DFT results

[r2SCAN+rVV10] C2H8CaO6P2 (C2/c): layer thickness between outermost nuclei = 8.57 Å, layer strain when freed = 0.0 %, layer spacing in the crystal = 9.45 Å, shortest contact between layers = 2.30 Å
[r2SCAN with HSE06 band edges] Ca2Pt3O8 (R-3m), Cl on O's site, site 6c at 0 0 0.1, in equilibrium with the phases into which the crystal would decompose (remark: further charges may be stable): formation energy with Fermi level at valence band top (charge +1) = 1.20 eV, formation energy with Fermi level at valence band top (charge 0) = 2.28 eV, formation energy with Fermi level at valence band top (charge -1) = 4.05 eV
[r2SCAN with HSE06 band edges] LiScO2 (I41/amd), interstitial O, in the growth that favours it most (remark: further charges may be stable): formation energy with Fermi level at valence band top (charge +2) = 1.17 eV, formation energy with Fermi level at valence band top (charge +1) = 1.61 eV, formation energy with Fermi level at valence band top (charge 0) = 2.50 eV, formation energy with Fermi level at valence band top (charge -1) = 5.87 eV, formation energy with Fermi level at valence band top (charge -2) = 9.06 eV
[r2SCAN] BaLa2PdO5 (P4/mbm), (100) surface, ending in La over 2 O, from the bulk band edges: electron affinity = 0.9 eV